Computed values

| compound | system | method | remark | shift of the onset of the O K-edge absorption (relative to the same atom without the defect) [eV] | shift of the centroid of the O K-edge absorption (relative to the same atom without the defect) [eV] |
|---|---|---|---|---|---|
| amorphous mixed oxide of indium, gallium and zinc in the atomic proportions 3:2:1 | O atom (neighbours Ga at 1.92 Å (which has 5 O), In at 2.09 Å (5 O), In at 2.16 Å (6 O), In at 2.47 Å (5 O); 3.69 Å from the defect) at an O vacancy (charge +2; the missing O was bonded to 2 In and 2 Ga; nearest metals In at 2.2 Å, Ga at 2.2 Å, Ga at 2.3 Å, In at 2.4 Å and In at 3.0 Å) | r2SCAN with half a core hole | such values missed their lab check; a learned potential made the glass; includes a lasting rearrangement of the glass | -0.53 | 0.43 |
| amorphous form of Ga2O3 | O atom (neighbours Ga at 1.86 Å (which has 4 O), Ga at 1.87 Å (4 O), Ga at 1.92 Å (4 O); 2.36 Å from the defect) at an O vacancy (charge 0; the missing O was bonded to 3 Ga; nearest metals Ga at 1.6 Å, Ga at 1.8 Å, Ga at 2.1 Å, Ga at 3.1 Å and Ga at 3.3 Å) | r2SCAN with half a core hole | such values missed their lab check; a learned potential made the glass | -0.46 | -0.21 |
| non-crystalline In-Zn oxide of metal composition In:Zn = 5:1 | O atom (of a hydroxyl; neighbours In at 2.20 Å (which has 6 O), In at 2.23 Å (6 O), In at 2.29 Å (6 O); H at 0.995 Å; 1.0 Å from the defect) at interstitial H (charge +1; as a hydroxyl; nearest metals In at 2.6 Å, In at 2.7 Å, In at 2.7 Å, In at 2.8 Å and In at 3.0 Å) | r2SCAN with a full core hole | such values missed their lab check; a learned potential made the glass | 2.18 | 1.14 |
| non-crystalline In-Ga oxide of metal composition In:Ga = 2:1 | O atom (neighbours Ga at 2.07 Å (which has 6 O), In at 2.11 Å (6 O), In at 2.14 Å (6 O), In at 2.42 Å (7 O); 3.67 Å from the defect) at an O vacancy (charge +2; the missing O was bonded to 2 In and 2 Ga; nearest metals In at 1.8 Å, Ga at 2.1 Å, In at 2.2 Å, Ga at 2.6 Å and Ga at 3.4 Å) | r2SCAN with half a core hole | such values missed their lab check; a learned potential made the glass; includes a lasting rearrangement of the glass | 0.15 | -0.02 |
| amorphous mixed oxide of indium, gallium and zinc in the atomic proportions 10:1:1 | O atom (of a hydroxyl; neighbours In at 2.01 Å (which has 5 O), In at 2.16 Å (6 O), In at 2.49 Å (5 O); H at 1.043 Å; 1.04 Å from the defect) at interstitial H (charge +1; as a hydroxyl; nearest metals In at 2.5 Å, In at 2.6 Å, In at 2.6 Å, In at 2.7 Å and In at 3.2 Å) | r2SCAN with a full core hole | such values missed their lab check; a learned potential made the glass | 1.73 | 1.24 |
| amorphous In-Zn oxide (In:Zn = 1:2) | O atom (of a hydroxyl; neighbours Zn at 1.99 Å (which has 4 O), Zn at 2.00 Å (4 O), Zn at 2.15 Å (4 O); H at 0.987 Å; 0.99 Å from the defect) at interstitial H (charge +1; as a hydroxyl; nearest metals Zn at 2.3 Å, Zn at 2.5 Å, Zn at 2.5 Å, In at 2.6 Å and Zn at 2.7 Å) | r2SCAN with half a core hole | such values missed their lab check; a learned potential made the glass | 2.19 | 1.63 |
| non-crystalline In-Zn oxide of metal composition In:Zn = 1:1 | O atom (neighbours In at 2.02 Å (which has 5 O), In at 2.05 Å (5 O), Zn at 2.09 Å (5 O), Zn at 2.33 Å (5 O); 2.54 Å from the defect) at an O vacancy (charge +2; the missing O was bonded to 3 In and 1 Zn; nearest metals Zn at 1.8 Å, In at 2.5 Å, In at 2.7 Å, In at 2.7 Å and Zn at 3.0 Å) | r2SCAN with a full core hole | such values missed their lab check; a learned potential made the glass; includes a lasting rearrangement of the glass | -0.39 | 0.23 |
| amorphous In2O3 | O atom (neighbours In at 2.11 Å (which has 6 O), In at 2.13 Å (6 O), In at 2.20 Å (5 O), In at 2.35 Å (6 O); 2.3 Å from the defect) at an O vacancy (charge +2; the missing O was bonded to 4 In; nearest metals In at 2.1 Å, In at 2.3 Å, In at 2.6 Å, In at 2.7 Å and In at 3.3 Å) | r2SCAN with a full core hole | such values missed their lab check; a learned potential made the glass | 0.02 | 0.19 |
| amorphous Ga-Zn oxide (Ga:Zn = 1:2) | O atom (neighbours Ga at 1.78 Å (which has 3 O), Zn at 1.94 Å (4 O), Zn at 2.05 Å (4 O); 2.56 Å from the defect) at an O vacancy (charge +2; the missing O was bonded to 1 Ga and 2 Zn; nearest metals Zn at 2.1 Å, Zn at 2.1 Å, Ga at 2.5 Å, Zn at 2.9 Å and Zn at 3.3 Å) | r2SCAN with a full core hole | such values missed their lab check; a learned potential made the glass; includes a lasting rearrangement of the glass | -0.75 | -0.33 |
| non-crystalline In-Ga oxide of metal composition In:Ga = 1:2 | O atom (neighbours Ga at 1.81 Å (which has 4 O), In at 2.08 Å (5 O), In at 2.26 Å (5 O); 2.54 Å from the defect) at an O vacancy (charge 0; the missing O was bonded to 2 In and 1 Ga; nearest metals Ga at 1.5 Å, In at 1.8 Å, In at 2.3 Å, Ga at 3.4 Å and Ga at 3.4 Å) | LAK with a full core hole on r2SCAN geometries | such values missed their lab check; a learned potential made the glass | -0.47 | -0.27 |
| amorphous mixed oxide of indium, gallium and zinc in the atomic proportions 1:3:6 | O atom (neighbours Zn at 1.97 Å (which has 4 O), Zn at 2.04 Å (4 O), In at 2.09 Å (5 O), In at 2.33 Å (6 O); 2.45 Å from the defect) at an O vacancy (charge 0; the missing O was bonded to 1 Ga and 3 Zn; nearest metals Ga at 1.4 Å, Zn at 1.7 Å, Zn at 1.8 Å, Zn at 2.5 Å and Zn at 3.5 Å) | LAK with a full core hole on r2SCAN geometries | such values missed their lab check; a learned potential made the glass | 0.02 | 0.14 |
| a-InGaZnO4 (low density, 4.75 g/cc) | O atom (neighbours Ga at 1.82 Å (which has 4 O), Zn at 1.86 Å (3 O), Zn at 1.88 Å (3 O); 3.32 Å from the defect) at an O vacancy (charge 0; the missing O was bonded to 1 In, 1 Ga and 1 Zn; nearest metals In at 1.7 Å, Ga at 1.7 Å, Zn at 2.4 Å, Ga at 3.0 Å and Zn at 3.7 Å) | r2SCAN with half a core hole | such values missed their lab check; a learned potential made the glass | 0.01 | 0.07 |
| amorphous mixed oxide of indium, gallium and zinc in the atomic proportions 3:1:2 | O atom (neighbours Zn at 1.95 Å (which has 4 O), In at 2.13 Å (5 O), In at 2.16 Å (5 O), In at 2.17 Å (6 O); 2.59 Å from the defect) at an O vacancy (charge 0; the missing O was bonded to 4 In; nearest metals In at 2.0 Å, In at 2.1 Å, In at 2.2 Å, In at 2.6 Å and Ga at 3.5 Å) | r2SCAN with a full core hole | such values missed their lab check; a learned potential made the glass; includes a lasting rearrangement of the glass | -0.27 | 0.05 |
| amorphous mixed oxide of indium, gallium and zinc in the atomic proportions 2:3:1 | O atom (neighbours Ga at 1.76 Å (which has 3 O), In at 2.06 Å (6 O), Zn at 2.17 Å (5 O); 3.11 Å from the defect) at an O vacancy (charge +2; the missing O was bonded to 2 In and 2 Ga; nearest metals Ga at 2.4 Å, In at 2.5 Å, Ga at 2.6 Å, In at 2.9 Å and In at 3.6 Å) | r2SCAN with a full core hole | such values missed their lab check; a learned potential made the glass | -1.39 | -0.16 |
| amorphous Ga-Zn oxide (Ga:Zn = 1:1) | O atom (neighbours Ga at 1.93 Å (which has 4 O), Ga at 1.94 Å (4 O), Ga at 1.97 Å (4 O), Zn at 2.20 Å (4 O); 1.89 Å from the defect) at an O vacancy (charge +2; the missing O was bonded to 2 Ga and 1 Zn; nearest metals Ga at 1.7 Å, Ga at 2.0 Å, Zn at 2.3 Å, Ga at 2.6 Å and Ga at 2.7 Å) | LAK with a full core hole on r2SCAN geometries | such values missed their lab check; a learned potential made the glass | 0.24 | -0.41 |
| amorphous mixed oxide of indium, gallium and zinc in the atomic proportions 2:1:1 | O atom (neighbours In at 2.08 Å (which has 5 O), In at 2.10 Å (4 O), In at 2.27 Å (4 O), In at 2.30 Å (5 O); 2.69 Å from the defect) at an O vacancy (charge 0; the missing O was bonded to 3 In and 1 Zn; nearest metals Zn at 1.5 Å, In at 2.1 Å, In at 2.1 Å, In at 2.6 Å and In at 3.5 Å) | LAK with a full core hole on r2SCAN geometries | such values missed their lab check; a learned potential made the glass; it may ionize in a larger cell | -0.23 | -0.13 |